DFT-r2SCAN gives As$_{2}$RuSrV [I-4m2, tetragonal] a states at the Fermi level of 0.35 per eV per atom.

DFT-r2SCAN gives PtRhSn$_{4}$ [P4/mmm, tetragonal] a states at the Fermi level of 0.27 per eV per atom.